Calculated properties

When ZnO (P63mc) with P on 6.25% of the Zn sites (2.6×10²¹ cm⁻³) (periodic array of neutral dopants, at the undoped r2SCAN lattice, site symmetry m) is calculated with DFT-r2SCAN (remark: not checked against measurements), the c-axis lattice strain upon cell relaxation is -0.787 %, the lattice strain perpendicular to the c axis upon cell relaxation is 0.352 %, the doping-induced linear strain coefficient β (ε = βN) is -0.10 Å3 and the theoretical band gap change due to dopant-induced lattice strain alone is 0.015 eV.